Compound & Symmetry & Case & Theory & Lowest ω$_{opt}$(Γ) (< 0 if imaginary) [1/cm] \\
\hline
1T-NiTe2 & P-3m1 & -1.5% biaxial strain in the (10-10) plane & DFT-LDA & 86.64 \\